r²SCAN predicts that the Cu₄Al₃ (11-20) surface [R-3m] (slab thickness = 5.4 Å) has a work function of 4.3 eV.